Within r2SCAN+U shifted to the HSE06 gap, monoclinic Ca3V2O7 [#8] is found to have a n(589 nm) at 45° from the a axis of 2.28, a real part of the refractive index for E ∥ b at 589 nm of 2.56 and a 589 nm refractive index for polarization 45° off the c-axis of 2.84.
Within r²SCAN, LaTiNbO6 [Pna21] is found to have an E above hull of 0.0 meV atom⁻¹, a cohesive energy (E_coh) of 6.96 eV per atom and a crystal density of 5.50 g/cc.